Simulation summary

Q: What does PBE give for Sn2Cu12SiGe (#42) (-1% biaxial strain in the (010) plane) (remark: doubtful)?
A: The ΔE vs. the undeformed cell is 1.375 meV/atom.

Task: estimate the PET-OMat-S (machine-learned potential) result for Ir3Pt2CoFe2 (#25).
Answer: volume 13.7 Å^3/atom

Q: What does PBEsol give for RhLaSi3 (#107)?
A: The formation enthalpy is -0.91 eV atom⁻¹.

Task: estimate the PBE result for Pb4S3Se (#166) (-1.6% uniaxial strain along [0001]).
Answer: volume 27.7 Å^3/atom

Q: What does PBEsol give for Y2Si2O5Se2 (#139) (at 4 GPa) (remark: doubtful)?
A: The static k value is 14.1.

Task: estimate the WC result for Ta5CrC6 (Cmmm).
Answer: magnetic moment per atom 0.15 μB/atom

Q: What does PET-OMat-S (machine-learned potential) give for Zn4S2SeTe (#156)?
A: The lowest optical phonon frequency at Γ (imaginary shown as negative) is 38.13 cm^-1.

Task: estimate the PBE result for Ni3PdGe4 (#6).
Answer: formation enthalpy -0.33 eV atom⁻¹

Q: What does r²SCAN give for B2AsSb (Pmm2)?
A: The formation enthalpy is 0.17 eV atom⁻¹.

Q: What does r²SCAN give for NiPdGe2 (#26) (-4.5% biaxial strain in the (001) plane)?
A: The volume is 14.2 Å^3/atom.

Task: estimate the PBEsol result for AlInSbAs (#25).
Answer: lowest optical phonon frequency at Γ (imaginary shown as negative) 53.51 cm^-1

Q: What does r²SCAN give for NbMoN2 (P-6m2) (+6.75% shear strain between [0001] and [1-100])?
A: The average DOS within approximately ±0.2 eV of the Fermi level is 0.400 states/eV per atom, the ΔE vs. the undeformed cell is 39.07 meV/atom and the shear stress is 17.66 GPa.

Q: What does r²SCAN give for Mg2SnSiO6 (Cm)?
A: The effective mass of electrons is 0.45 m0.

Q: What does rSCAN give for Zr4AlSn (P-6m2)?
A: The average DOS within approximately ±0.2 eV of the Fermi level is 0.777 states/eV per atom.

Q: What does PBE give for Al2PdLi (#225)?
A: The formation enthalpy is -0.61 eV atom⁻¹.

Q: What does MACE-MPA-0+D3(BJ) (machine-learned potential) give for cadmium thiogallate (#227) (-2.4% uniaxial strain along [001])?
A: The ΔE vs. the undeformed cell is 1.216 meV/atom and the uniaxial stress σ (positive in tension) is -0.831 GPa.

Q: What does MACE-MPA-0 (machine-learned potential) give for FeCo2Ni3 (P2/m) (remark: without LO-TO splitting)?
A: The ω_max(Γ) is 264 cm^-1.

Q: What does PBEsol give for TiWO4 (#31) (-1% biaxial strain in the (001) plane)?
A: The volume is 10.7 Å^3/atom.

Task: estimate the HSE06@PBE result for NbTaO5 (#26).
Answer: calculated Eg (direct) 4.591 eV

Task: estimate the B3LYP result for antifluorite disodium oxide.
Answer: calculated Eg (direct) 3.709 eV

Q: What does LDA give for orthorhombic zinc silicon nitride (#33) (-3% uniaxial strain along [001], other dimensions held)?
A: The direction-averaged hole mass mh (harmonic mean) is 1.066 m0, the ΔE vs. the undeformed cell is 14.22 meV/atom and the uniaxial stress σ (positive in tension) is -14.52 GPa.

Task: estimate the PBEsol result for Sn4Cu3Au (#12).
Answer: lattice constant a 12.49 Å, b-axis length 4.193 Å, lattice parameter c 7.223 Å, D_calc 9.252 g cm⁻³, mean nearest-neighbour distance 2.589 Å and angle β between the conventional lattice vectors a and c 125.1 degrees

Q: What does revPBE+D3(BJ) give for ZnLi3 (#225)?
A: The volume is 14.1 Å^3/atom.

Q: What does PBE give for FePt (#166)?
A: The average DOS within approximately ±0.2 eV of the Fermi level is 0.814 states/eV per atom, the mean Fermi velocity ⟨vF⟩ is 4.251 10⁵ m/s, the spin polarization near the Fermi level is -54.94 % and the largest local magnetic moment (spin contribution) is 2.892 Bohr magnetons.
Experiment gives FePt (CuAuI type, P4/mmm) an ordered moment of 2.8 μB (for Fe, 300 K, atomically ordered).